Calculated properties

diamond-cubic Ge (Fd-3m, #227), complex formed by a substitutional carbon dopant and oxygen at an interstitial site, at the measured lattice, charge 0, atom: O with 2 Ge at 1.77 to 1.80 Å, part of the defect by r2SCAN ΔSCF (remark: such values missed their lab check; one k-point can split like atoms by about 0.3 eV) => O 1s binding energy minus that of interstitial oxygen in charge state 0 0.11 eV, O 1s initial-state CLS vs. O_i (q = 0) 0.10 eV, final-state component of the O 1s CLS (vs. O_i with q = 0) 0.01 eV
cubic BP, silicon atom occupying a boron lattice site, +1 charge state, 1 × 10²⁰ defects per cm³, excluding phonon scattering by free carriers by PBEsol (partly with r2SCAN force constants) + T-matrix and Boltzmann transport (remark: the same calculation in r2SCAN missed its lab check on dopants that give free carriers) => average rate of phonon scattering by defects at 1.5 THz from bond-stiffness changes alone 0.012 ns⁻¹, average rate of phonon scattering by defects at 2 THz from bond-stiffness changes alone 0.040 ns⁻¹, average rate of phonon scattering by defects at 3 THz from bond-stiffness changes alone 0.23 ns⁻¹, average rate of phonon scattering by defects at 4 THz from bond-stiffness changes alone 0.89 ns⁻¹, average rate of phonon scattering by defects at 6 THz from bond-stiffness changes alone 13 ns⁻¹, average rate of phonon scattering by defects at 8 THz from bond-stiffness changes alone 64 ns⁻¹
the reaction SiF3CH3* → CH3* + SiF3* on Si-terminated PtSi(011) (axes b < a < c) by harmonic transition-state theory on r2SCAN+rVV10//rev-vdW-DF2 (remark: the same calculation in rev-vdW-DF2 missed its lab check on barriers) => log10 of the rate constant of the forward reaction in s⁻¹ at 200 °C -4.7, log10 of the rate constant of the forward reaction in s⁻¹ at 300 °C -1.8, log10 of the rate constant of the forward reaction in s⁻¹ at 400 °C 0.2, log10 of the site-normalized backward rate constant in s⁻¹ at unit coverages, 300 °C -13.0, log10 of the reactive uptake coefficient per gas-surface collision at T = 300 °C -14.6
Rh(C2H5)F2* → Rh(C2H5)F* + F* on Al/Rh-terminated RhAl(110) by rev-vdW-DF2 (remark: this method missed its lab check) => barrier height from the adsorbed reactant to the transition state 0.45 eV
gas-phase oxidative addition of HCl to RhCl(CO) to form RhHCl2(CO) by PW6B95-D3(BJ)//ωB97X-D3(BJ) (remark: the same calculation in ωB97M-V missed its lab check on activation energies) => enthalpy of activation at 298 K (triplet pathway, from separated reactants) 41.4 kJ mol⁻¹
low-density a-InGaZnO4 (ρ = 5.53 g/cm³), 24 In atoms, undefected host, quenched structure no. 8 by r2SCAN (remark: not checked against measurements; a learned potential made the glass) => standard deviation of the initial-state In 1s core-level shift across atoms 0.31 eV, minimum initial-state ΔBE(In 1s) referenced to the average BE -0.69 eV, highest initial-state In 1s core-level shift (CLS) with respect to the atoms' mean binding energy 0.53 eV
a 2-atom Mo cluster on bare β-Si3N4(0001), unreacted with the surface by HSE06+D3(BJ)//r2SCAN+rVV10 (remark: the same calculation in r2SCAN+rVV10 missed its lab check; an atom lies within the surface; the program warned about an electronic state; the surface is metastable, as it has a lower form; the flat form isn't level) => energy of the heaped or upright form less the flat-lying form -0.34 eV
the gas-phase ion-pair formation e⁻ + MoMe3 → MoMe2⁺ + CH3⁻ + e⁻ by r2SCAN-D4//ωB97X-D3(BJ) (remark: not checked against measurements) => thermochemical threshold at 0 K 10.04 eV
m-HfO2, chromium atom occupying a hafnium lattice site, total magnetic moment 2 μB for q = 0 and 3 μB for q = -1 by DD-r2SCAN (remark: such values missed their lab check) => emission bandwidth at 0 K for electron capture by a center of charge 0 0.63 eV
bcc W by r2SCAN (remark: not checked against measurements) => (ħω_p)² 56.2 eV²
reaction SeF5(g) → SeF4(g) + F(g) by PBE0-D3(BJ)//ωB97X-D3(BJ) (remark: not checked against measurements) => dissociation energy at 0 K 1.30 eV
pristine TiN (100) facet, O atom (bonded to H and C, and to Ti of the surface; donating an H bond to O) of intact adsorbed hexafluoroacetylacetone (enol), adsorbed at a surface density of 0.86 × 10¹⁴ per cm² by r2SCAN ΔSCF on r2SCAN+rVV10 geometries (remark: its lab check passed, but had no case like this; at best metastable, as a reacted form is lower) => oxygen 1s electron binding energy below the Fermi level after calibration against a single experimental peak 533.49 eV
isolated slab with 8 metal-atom layers built from bulk P42/nmc ZrO2 in the (112) orientation, 2 oxygen per 37 Å² of each face exchanged for 2 fluorine apiece, indices for lattice parameters 3.6, 3.6 and 5.2 Å by one-shot HSE06 on r2SCAN+rVV10 orbitals and geometries (remark: not checked against measurements; the k-mesh can miss a band edge) => mean electron affinity χ of the two faces, referenced to the bulk conduction band minimum 4.38 eV
diamond cubic Si, complex formed by a substitutional aluminum dopant and chromium at an interstitial site, charge 0, spin 5/2, about C3v symmetry, nucleus: Si with 4 Si at 2.32 to 2.41 Å and 1 Cr at 2.50 Å, 2.5 Å from the atom with the most spin, mean of 3 alike by PBEsol on HSE06 geometries (remark: the isotropic part lacks core polarization) => ²⁹Si a_iso 5.32 MHz, A_dip(²⁹Si) (A∥ = A_iso + 2A_dip) 1.01 MHz
wurtzite ZnO (P6_3mc, #186), complex formed by a vacancy on the oxygen sublattice and a vacancy on the oxygen sublattice, charge +1, spin 1/2, about C1 symmetry, nucleus: O with 4 Zn at 1.93 to 2.00 Å, 3.8 Å from the atom with the most spin by r2SCAN on HSE06 geometries (remark: this charge is never the stable one; in a test radical the isotropic part was over 25% off the all-electron value) => isotropic hyperfine interaction with the oxygen-17 nucleus -17.2 MHz, anisotropic part b of the ¹⁷O hyperfine interaction (A∥ = a_iso + 2b) -3.76 MHz
model 3 of the SiO2/Si(001) interface, Si atom (bonded to 4 Si at 2.35 to 2.48 Å; 2.2 Å from the defect's centre; 7.6 Å into the Si from the interface) at a Si vacancy (charge -1; spin moment 1 μB; 8.8 Å into the Si from the interface) in a stack by HSE06 ΔSCF (remark: atoms' shifts narrowly missed their lab check; one small model of the interface; the mean of any spin-split line; atoms move off their sites; the frozen core made Si's shifts 12% too large in test molecules) => Si 2p XPS chemical shift from the mean binding energy inside the defect-free silicon -0.48 eV